Formula  Symmetry  Functional  Remark  Result
La2Pt2Pd2P3 (lanthanum platinum palladium phosphide)  I-4m2  PBEsol  -  near-Fermi-level density of states (DOS, window half-width ≈ 0.2 eV) 0.239 states/eV per atom
Fe5In intermetallic  P4/mmm  PBEsol  doubtful  near-Fermi-level density of states (DOS, window half-width ≈ 0.2 eV) 1.138 states/eV per atom; magnetocrystalline anisotropy energy E_MCA (positive favors an easy axis) -0.047 meV atom⁻¹; MCA energy density (+ easy axis, − easy plane) -0.604 MJ/m³